Calculated properties

amorphous indium-gallium oxide (3:1 In:Ga), O atom (neighbours Ga at 1.84 Å (which has 4 O), Ga at 1.87 Å (5 O), In at 2.22 Å (6 O)), quenched, defect-free, sample ID 4, 1 eV broadening applied, energy calibrant: measured ZnO peak; r²SCAN with a full core hole (remark: such values missed their lab check; a learned potential made the glass); O K-edge absorption onset at a cross section of 0.25 Mb: 532.16 eV; O K-edge XAS intensity-weighted average energy (IWAE, 528–548 eV): 538.69 eV; O K-edge XAS peak position (1st of 3 peaks): 534.1 eV; hν at the 2nd of 3 O K-edge absorption maxima: 536.8 eV; position of the 3rd of 3 oxygen K-edge X-ray absorption peaks: 540.9 eV
an isolated pair of neutral Sc and I atoms, lowest electronic state found, relative to the separate atoms; scalar-relativistic ωB97M-V (remark: not checked against measurements); interaction energy ΔE_int at 0.6 Å: 1060.3 eV; interaction energy ΔE_int at 0.7 Å: 630.1 eV; interaction energy ΔE_int at 0.8 Å: 401.5 eV; interaction energy ΔE_int at 0.9 Å: 269.0 eV; interaction energy ΔE_int at 1 Å: 184.4 eV; interaction energy ΔE_int at 1.1 Å: 126.4 eV
reaction SiCl* → Cl* + Si* on Si-terminated NiSi2(111); optB88-vdW//rev-vdW-DF2 (remark: the same calculation in rev-vdW-DF2 missed its lab check; the barrier may be too low, as DFT didn't follow the whole path); forward activation barrier from the adsorbed reactant: 0.35 eV
Cl on C's site in a stack of monoclinic HfO2(001) between Ti3AlC(001) electrodes, 0.8 Å inside the electrode from interface 1, at a site bonded to 6 Ti, 7.5×10¹³ per cm²; DFT (r2SCAN) (remark: one site in one model; the defect moves or rebonds away from this site; includes a wider rearrangement of the stack; far spins add noise; not checked against measurements); formation energy at the electrode's Fermi level (against Cl2 molecules and graphite): 1.40 eV
amorphous Al2O3 with 7.2 OH per nm², reaction O-H* + MoO2Cl2 → O-MoO2Cl* + HCl at a full inhibitor layer of benzotriazole (bound by benzotriazole + OH* → C6H4N3* + H2O; 3.6 per nm²), 1.11 nm² cell; HSE06-D3(BJ)//r²SCAN+rVV10 (remark: not checked against measurements; one patch of a glass that a learned potential made; the slab has a lower form); saddle-point energy relative to the isolated reactants: 1.04 eV; surface reaction barrier starting from the adsorbed state: 1.64 eV; final-state energy with products adsorbed, relative to reactants at infinite separation: 0.50 eV; ΔE, separated reactants → separated products: 0.97 eV
the reaction cyclo[CH2CH2CH2CH2CH2CH2]* → cyclo[CH2CH2CH2CH2CH2CH]* + H* on Ir(211); harmonic transition-state theory on optB88-vdW//rev-vdW-DF2 (remark: the same calculation in rev-vdW-DF2 missed its lab check on barriers); log10 of the forward rate constant in s⁻¹ at 200 °C: 9.3; log10 of the forward rate constant in s⁻¹ at 300 °C: 9.9; log10 of the forward rate constant in s⁻¹ at 400 °C: 10.3; log10 k_b (s⁻¹ per site, unit coverages) at 300 °C: 5.1; log10 of the fraction of gas-phase collisions with the surface that lead to reaction at 300 °C: 0.0
m-HfO2(001) on a-SiO2, O atom (bonded to 4 Hf at 2.10 to 2.45 Å; 2.4 Å from the defect's centre; 2.5 Å into the monoclinic HfO2 from the interface) at an O vacancy (charge +1; spin moment 1 μB; 1.5 Å into the monoclinic HfO2 from the interface) in a stack; PBEsol ΔSCF on HSE06 geometries (remark: atoms' shifts narrowly missed their lab check; one small model of the interface); initial-state component of the O 1s CLS vs. the mean line in the interior of pristine m-HfO2: 0.85 eV; total minus initial-state O 1s binding-energy shift, both referenced to the average inside monoclinic HfO2 without the defect: -0.15 eV
Ti at the Mo(110)/α-quartz SiO2(0001) coincidence interface with O-terminated SiO2, one solute per 1.19 nm² of interface, lattice-matched at 17:6 surface cells with a 4.7° twist, mismatch strain of -0.9% and -4.3% taken up by SiO2; DFT (r2SCAN) (remark: not checked against measurements; an idealized interface, with no sites tried inside the SiO2; the partner has distorted; the conductor would break within itself first; the fracture surfaces are metastable; the bare oxygen-rich face may have a lower form); ΔE_seg (free surface) for a solute moving from a bulk Mo substitutional site onto the Mo fracture surface, negative if bound: -0.11 eV
Al(CH3CH(CH2)CH3)2(CH3CH(CH3)O) adsorbed on Al-terminated γ-TiAl(110); detailed balance with unit sticking on r²SCAN+rVV10//rev-vdW-DF2 (remark: the same calculation in rev-vdW-DF2 missed its lab check on binding energies; some starts fell apart, so it may be short-lived; the slab's lower magnetic state isn't used); log10(k_des/s⁻¹) at 200 °C: -3.7; log10(k_des/s⁻¹) at 300 °C: 0.4; log10(k_des/s⁻¹) at 400 °C: 3.2
a-InGaZnO (In:Ga:Zn = 4:2:3), O atom (bonded to 3 In and 1 Ga; 2.77 Å from the defect) at interstitial H (charge -1; as H on metal; nearest metals Zn at 1.6 Å, In at 2.1 Å, In at 2.9 Å, In at 3.0 Å and In at 3.1 Å); LAK on r²SCAN geometries (remark: such values missed their lab check; a learned potential made the glass; usually not the lowest form at this charge); ¹⁷O quadrupole coupling C_Q (eQV_zz/h): 1.91 MHz
reaction RhO(MeCp)* → Rh(MeCp)* + O* on Rh(111); r²SCAN+rVV10//rev-vdW-DF2 (remark: the same calculation in rev-vdW-DF2 missed its lab check; the slab's lower magnetic state isn't used); forward activation barrier from the adsorbed reactant: 0.16 eV
an isolated pair of neutral Mg and Sr atoms, lowest electronic state found, relative to the separate atoms; scalar-relativistic r²SCAN (remark: not checked against measurements); interaction energy ΔE_int at 0.5 Å: 957.8 eV; interaction energy ΔE_int at 0.6 Å: 549.0 eV; interaction energy ΔE_int at 0.7 Å: 325.3 eV; interaction energy ΔE_int at 0.8 Å: 206.1 eV; interaction energy ΔE_int at 0.9 Å: 138.9 eV; interaction energy ΔE_int at 1 Å: 97.73 eV
amorphous SiO2 with 4.1×10¹⁴ OH/cm², MoO2Cl2 adsorbed on a full inhibitor layer of benzotriazole (bound by benzotriazole + OH* → C6H4N3* + H2O; 2.1 per nm²), less one molecule per cell,, 1.45 nm² periodic slab, gas held at 10 Pa; transition-state theory on HSE06-D3(BJ)//r²SCAN+rVV10 (remark: not checked against measurements; a better pose may have been missed; one patch of a glass that a learned potential made; the reference layer relaxed to a lower form; the slab has a lower form; with estimated vibrations); log10 of the equilibrium site occupancy (fraction of sites) by the intact molecule at 400 °C, neglecting reactions: -7.1
a-InGaZnO (In:Ga:Zn = 10:1:1), O atom (neighbours In at 2.02 Å (which has 5 O), In at 2.04 Å (5 O), In at 2.15 Å (4 O); 3.19 Å from the defect) at an O vacancy (charge 0; the missing O was bonded to 2 In and 1 Ga; nearest metals In at 1.7 Å, In at 1.8 Å, Ga at 2.2 Å, In at 3.6 Å and Zn at 3.8 Å), spectrum broadened by 1 eV, photon energies calibrated using the experimental ZnO peak; r²SCAN with a full core hole (remark: such values missed their lab check; a learned potential made the glass; it may ionize in a larger cell); O K-edge absorption onset at a cross section of 0.25 Mb: 531.25 eV; O K-edge XAS intensity-weighted average energy (IWAE, 528–548 eV): 538.47 eV; O K-edge XAS peak position (1st of 4 peaks): 533.7 eV; hν at the 2nd of 4 O K-edge absorption maxima: 538.0 eV; position of the 3rd of 4 oxygen K-edge X-ray absorption peaks: 539.9 eV; photon energy of the 4th of 4 absorption maxima at the oxygen K edge: 546.2 eV
[TiO(C2O4)(OH)2]²⁻ + C2H2O4 ⇌ [Ti(C2O4)2(OH)2]²⁻ + H2O in water, ligand, in any protonation state: oxalate; LC-ωPBE-D3(BJ)/SMD//B3LYP-D4 with no outer waters (remark: not checked against measurements, and ωB97M-V/SMD's mean absolute error on binding constants is 8.1 log units); log10 equilibrium constant (25 °C): 17.0
(Mg, Ge)-codoped w-GaN with Mg on 4.17% and Ge on 4.17% of cation sites, 0 GPa, Ga44Mg2Ge2N48 quasirandom supercell, single configuration; r²SCAN+rVV10 (remark: not checked against measurements); stiffened longitudinal acoustic velocity along c: 8.16 km/s
low-density amorphous InGaZnO4 (4.75 g/cm³), O atom (bonded to 2 In and 1 Zn; to 3 In and 1 Zn without the defect; 2.92 Å from the defect) at interstitial H (charge -1; as a hydroxyl; nearest metals In at 2.6 Å, Zn at 2.7 Å, In at 2.7 Å, Ga at 3.0 Å and Ga at 3.1 Å); LAK on r²SCAN geometries (remark: such values missed their lab check; a learned potential made the glass; metals trap two of the electrons, and in HSE06 such forms are almost never as stable as charge +1; the sign means little, as η is near 1); ¹⁷O quadrupole coupling C_Q (eQV_zz/h): 4.35 MHz
tantalum disilicide (space group #181), (11-21) facet, outer planes as cut: Si/TaSi/TaSi2/TaSi at depths of 0.0/0.1/0.4/0.8 Å; RPBE//rev-vdW-DF2 (remark: not checked against measurements); electron work function: 4.25 eV [lab value: TaSi2 (P6222): work function = 4.71 eV (298 K)]
COS adsorbed on bare C54-TiSi2(001), coverage 0.64 per nm², intact; rev-vdW-DF2 (remark: not checked against measurements; partly dissociated, with a bond stretched by over 18%; the thin slab distorts; the surface is metastable, as it has a lower form); ΔE_ads (negative means binding): -2.43 eV
the aqueous equilibrium [Ti(OH)4(H2O)2] + C3H7NO3 ⇌ [Ti(C3H6NO3)(OH)3(H2O)] + 2 H2O, ligand, in any protonation state: L-serinate; PBE0-D3(BJ)/SMD//B3LYP-D4 with 12 explicit outer waters (remark: not checked against measurements, and ωB97M-V/SMD's mean absolute error on binding constants is 1.8 log units); log10 equilibrium constant (25 °C): 8.3
β-silicon nitride, Os dopant on a Si site (Os_{Si}), spin magnetic moments of 1 and 0 μB in charge states +1 and 0, respectively; hybrid DFT (HSE06) (remark: from an extrapolated curve; such barriers missed their lab check, and real ones can be far lower); classical barrier to hole trapping by the defect in charge state 0, from configuration-coordinate curves: 0.30 eV
SiMeCl3 adsorbed on Si(100)-(2×1), with one H on each dimer atom, undissociated, 0.85 molecules/nm²; r²SCAN+rVV10; Bader charge on the adsorbate (net, positive for electron loss): -0.01 e; vacuum energy level shift on adsorption: -0.31 eV
surface reaction SiHF2* → SiF2* + H* on the Si-terminated MnP-type RhSi(011) surface (axes b < a < c); optB88-vdW//rev-vdW-DF2 (remark: the same calculation in rev-vdW-DF2 missed its lab check); forward activation barrier from the adsorbed reactant: 0.28 eV
O3 adsorbed on diamond(100)-(2×1) with one H on each dimer atom, undissociated, 0.99 molecules/nm²; r²SCAN+rVV10 (remark: the gap nearly closes, so it's sensitive to the cell and method); Bader charge on the adsorbate (net, positive for electron loss): -0.26 e; vacuum energy level shift on adsorption: 0.77 eV